Simulation summary

At the transition-state theory on r2SCAN+rVV10 level, the reaction HfI4 → HfI4* (between the inhibitors) at a full inhibitor layer of (dimethylamino)trimethylsilane (bound by SiMe3(NMe2) + H* → SiC3H9* + C2H7N; 2.5 per nm²), less one molecule per cell, on amorphous HfO2 surface with an OH density of 6.7 nm⁻² (lateral cell area 1.19 nm², under 10 Pa of gas) (remark: not checked against measurements; a higher saddle may lie on the way; a lower path may exist; from a constrained structure, not a true saddle; one patch of a glass that a learned potential made; the top may be a constrained point on the way into the layer; with estimated vibrations) shows a log₁₀ of the net reaction rate per surface site (s⁻¹) at 150 °C, side reactions ignored of 0.9 and a log₁₀ of the net reaction rate per surface site (s⁻¹) at 350 °C, side reactions ignored of 1.6.

At the transition-state theory on r2SCAN+rVV10 level, the reaction [C4H9Si]H* + HfCl4 → [C4H9Si]HfCl3* + HCl at a full inhibitor layer of butylsilane (bound by SiH3(nBu) → SiC4H10* + H2; 6.3 per nm²), less one molecule per cell, on pristine Ru(0001) (lateral cell area 1.57 nm², under 10 Pa of gas) (remark: not checked against measurements; from a constrained structure, not a true saddle; other bonds change too; the reference layer relaxed to a lower form; the separated products may be too high; the top may be a constrained point on the way into the layer; with estimated vibrations) shows a log₁₀ of the net reaction rate per surface site (s⁻¹) at 150 °C, side reactions ignored of -27.6, a log₁₀ of the net reaction rate per surface site (s⁻¹) at 250 °C, side reactions ignored of -22.4 and a log₁₀ of the net reaction rate per surface site (s⁻¹) at 350 °C, side reactions ignored of -18.8.

At the transition-state theory on rev-vdW-DF2//r2SCAN+rVV10 level, the reaction MoCl5 → MoCl4* + Cl* at a full inhibitor layer of iodoethane (bound by EtI → C2H5* + I*; 1.7 per nm²), less one molecule per cell, on bare TiN(100) slab (lateral cell area 1.78 nm², under 10 Pa of gas) (remark: not checked against measurements; an unconfirmed saddle; its electronic state is in doubt; the inhibitors move aside, over an unknown barrier; the product can fall back, so it assumes a further step that takes 1 s; with estimated vibrations) shows a log₁₀ of the net reaction rate per surface site (s⁻¹) at 250 °C, side reactions ignored of 1.8, a log₁₀ of the net reaction rate per surface site (s⁻¹) at 400 °C, side reactions ignored of 1.5 and a log₁₀ of the net reaction rate per surface site (s⁻¹) at 550 °C, side reactions ignored of 1.4.

According to transition-state theory on r2SCAN+rVV10, the reaction [C6H5N]H* + Ru(EtCp)2 → [C6H5N]Ru(EtCp)* + EtCpH (Ru(EtCp)2 = bis(ethylcyclopentadienyl)ruthenium) at a full inhibitor layer of aniline (bound by aniline → C6H6N* + H*; 2.7 per nm²) on unpassivated a-Al2O3 slab without adsorbates (lateral cell area 1.11 nm², under 10 Pa of gas) (remark: not checked against measurements; an unconfirmed saddle; one patch of a glass that a learned potential made; the separated products may be too high; with estimated vibrations) has a log₁₀ of the net reaction rate per surface site (s⁻¹) at 150 °C, side reactions ignored of -32.5, a log₁₀ of the net reaction rate per surface site (s⁻¹) at 250 °C, side reactions ignored of -26.1 and a log₁₀ of the net reaction rate per surface site (s⁻¹) at 350 °C, side reactions ignored of -22.0.

At the transition-state theory on HSE06-D3(BJ)//r2SCAN+rVV10 level, the reaction [C6H6N]* + Ru(EtCp)2 → EtCp* + [C6H6N]Ru(EtCp) (Ru(EtCp)2 = bis(ethylcyclopentadienyl)ruthenium) at a full inhibitor layer of aniline (bound by aniline + OH* → C6H6N* + H2O; 3.6 per nm²), less one molecule per cell, on wurtzite CoO(0001) with 5.7 bridging OH per nm² (a model of native cobalt oxide) (lateral cell area 1.40 nm², under 10 Pa of gas) (remark: not checked against measurements; from a constrained structure, not a true saddle; with estimated vibrations) shows a log₁₀ of the net reaction rate per surface site (s⁻¹) at 150 °C, side reactions ignored of -32.0, a log₁₀ of the net reaction rate per surface site (s⁻¹) at 250 °C, side reactions ignored of -25.3 and a log₁₀ of the net reaction rate per surface site (s⁻¹) at 350 °C, side reactions ignored of -20.9.

According to transition-state theory on ωB97M-V//r2SCAN+rVV10, the reaction Si-H* + Ru(acac)2(CO)2 → Si-Ru(acac)(CO)2* + Hacac (Ru(acac)2(CO)2 = bis(acetylacetonato)dicarbonylruthenium) on dimerized Si(100)-(2×1) surface saturated with one H atom per dimer atom (lateral cell area 2.36 nm², under 10 Pa of gas) (remark: r2SCAN+rVV10 missed its lab check on sticking probabilities; the saddle may be that of another motion) has a log₁₀ of the net reaction rate per surface site (s⁻¹) at 150 °C, side reactions ignored of -12.8, a log₁₀ of the net reaction rate per surface site (s⁻¹) at 250 °C, side reactions ignored of -10.8, a log₁₀ of the net reaction rate per surface site (s⁻¹) at 350 °C, side reactions ignored of -9.3 and a log₁₀ of the net reaction rate per surface site (s⁻¹) at 450 °C, side reactions ignored of -8.3.

At the transition-state theory on rev-vdW-DF2//r2SCAN+rVV10 level, the reaction Ru(tmm)(CO)3 → C7H5O3Ru* + H* (by C-H scission; Ru(tmm)(CO)3 = tricarbonyl(trimethylenemethane)ruthenium) on pristine Cu(111) (lateral cell area 0.88 nm², under 10 Pa of gas) (remark: this method missed its lab check on sticking probabilities; a lower, reacted state exists; assumes that the H is carried off) shows a log₁₀ of the net reaction rate per surface site (s⁻¹) at 150 °C, side reactions ignored of -5.7, a log₁₀ of the net reaction rate per surface site (s⁻¹) at 250 °C, side reactions ignored of -4.7, a log₁₀ of the net reaction rate per surface site (s⁻¹) at 350 °C, side reactions ignored of -4.0 and a log₁₀ of the net reaction rate per surface site (s⁻¹) at 450 °C, side reactions ignored of -3.5.

According to transition-state theory on r2SCAN+rVV10, the reaction [C2H3O2]* + Ru(C6H6)(chd) → [C2H3O2]Ru(C6H6)* + chd (Ru(C6H6)(chd) = (benzene)(1,3-cyclohexadiene)ruthenium) at a full inhibitor layer of acetic acid (bound by AcOH + OH* → C2H3O2* + H2O; 0.7 per nm²) on methylated a-SiO2 (SiOCH model) with 2.8 Si-CH3 and 1.4 OH per nm² (lateral cell area 1.45 nm², under 10 Pa of gas) (remark: not checked against measurements; from a constrained structure, not a true saddle; one patch of a glass that a learned potential made; the products lie above the transition state; the separated products may be too high; the slab may have a lower form; with estimated vibrations) has a log₁₀ of the net reaction rate per surface site (s⁻¹) at 150 °C, side reactions ignored of -35.9, a log₁₀ of the net reaction rate per surface site (s⁻¹) at 250 °C, side reactions ignored of -28.5 and a log₁₀ of the net reaction rate per surface site (s⁻¹) at 350 °C, side reactions ignored of -23.9.

At the transition-state theory on ωB97M-V//r2SCAN+rVV10 level, the reaction Cl* + PH2(tBu) → PH(tBu)* + HCl (PH2(tBu) = (tert-butyl)phosphine) on chlorine-passivated Si0.5Ge0.5(100)-(2×1) surface with a single Cl on every dimer atom (lateral cell area 1.22 nm², under 10 Pa of gas) (remark: r2SCAN+rVV10 missed its lab check on sticking probabilities; a lower, reacted state exists; one random arrangement of the alloy) shows a log₁₀ of the net reaction rate per surface site (s⁻¹) at 150 °C, side reactions ignored of -4.4, a log₁₀ of the net reaction rate per surface site (s⁻¹) at 250 °C, side reactions ignored of -3.6, a log₁₀ of the net reaction rate per surface site (s⁻¹) at 350 °C, side reactions ignored of -3.0 and a log₁₀ of the net reaction rate per surface site (s⁻¹) at 450 °C, side reactions ignored of -2.5.

At the transition-state theory on optB88-vdW//r2SCAN+rVV10 level, the reaction Hf(MeCp)2Me2 → Hf(MeCp)Me2* + MeCp* (Hf(MeCp)2Me2 = dimethylbis(methylcyclopentadienyl)hafnium) at a full inhibitor layer of butanethiol (bound by BuSH → C4H9S* + ½ H2; 6.1 per nm²) on pristine W(110) (lateral cell area 1.48 nm², under 10 Pa of gas) (remark: not checked against measurements; a structure isn't fully relaxed; a surface atom is drawn up, over an unknown barrier; from a constrained structure, not a true saddle; its electronic state is in doubt; the final products' energy is unknown; the inhibitors move aside, over an unknown barrier; the top may be a constrained point on the way into the layer; with estimated vibrations) shows a log₁₀ of the net reaction rate per surface site (s⁻¹) at 150 °C, side reactions ignored of -107.0, a log₁₀ of the net reaction rate per surface site (s⁻¹) at 250 °C, side reactions ignored of -87.2 and a log₁₀ of the net reaction rate per surface site (s⁻¹) at 350 °C, side reactions ignored of -73.7.

At the transition-state theory on optB88-vdW//r2SCAN+rVV10 level, the reaction MoF6 → MoF4* + F* + F* at a full inhibitor layer of butanal (bound by butanal → C4H7O* + ½ H2; 5.9 per nm²), less one molecule per cell, on pristine Mo(110) (lateral cell area 1.54 nm², under 10 Pa of gas) (remark: not checked against measurements; from a constrained structure, not a true saddle; the adsorbed precursor is ionized, so this holds only at about one per cell; the inhibitors move aside, over an unknown barrier; the rate leaves out the wait in a deeper state, so may be far too fast; the top may be a constrained point on the way into the layer; with estimated vibrations) shows a log₁₀ of the net reaction rate per surface site (s⁻¹) at 250 °C, side reactions ignored of 4.2, a log₁₀ of the net reaction rate per surface site (s⁻¹) at 400 °C, side reactions ignored of 4.1 and a log₁₀ of the net reaction rate per surface site (s⁻¹) at 550 °C, side reactions ignored of 3.7.

At the transition-state theory on HSE06-D3(BJ)//r2SCAN+rVV10 level, the reaction N-H* + Ru(PhEt)(Et-chd) → N-Ru(Et-chd)(PhEt·H)* (Ru(PhEt)(Et-chd) = (1-ethyl-1,4-cyclohexadiene)(ethylbenzene)ruthenium) on amorphous Si2N2O with surface coverages of 1.7 nm⁻² for NH2, 3.4 nm⁻² for OH and 3.4 nm⁻² for NH (lateral cell area 1.18 nm², under 10 Pa of gas) (remark: r2SCAN+rVV10 missed its lab check on sticking probabilities; a lower path may exist; crowded by its periodic images; its edge-sharing tetrahedra may be unusually reactive; one patch of a glass that a learned potential made; the product can fall back, so it assumes a further step that takes 1 s; the slab has a lower form; with estimated vibrations) shows a log₁₀ of the net reaction rate per surface site (s⁻¹) at 150 °C, side reactions ignored of -20.9, a log₁₀ of the net reaction rate per surface site (s⁻¹) at 250 °C, side reactions ignored of -20.0, a log₁₀ of the net reaction rate per surface site (s⁻¹) at 350 °C, side reactions ignored of -19.4 and a log₁₀ of the net reaction rate per surface site (s⁻¹) at 450 °C, side reactions ignored of -18.9.